Compound & Space group & Functional & Result \\
\hline
Al2RhSe5 & P21/m & r²SCAN+rVV10 & net spin moment 0.0 μB/atom \\
VMoSiO$_{5}$ & C2/c, no. 15 & r²SCAN+U & mean atomic volume 12 A^3/atom \\